Simulation summary

ZnGeCl6, sheet, on the lattice of ZnGeBr6
functional: PBE
remark: without LO-TO splitting
highest phonon wavenumber at q = 0 (without LO–TO splitting): 305 cm^-1

trigonal ordered In0.25Ga0.75Te [P3m1, No. 156]
functional: PBE+D3(BJ)
remark: without LO-TO splitting
highest phonon wavenumber at q = 0 (without LO–TO splitting): 282 cm^-1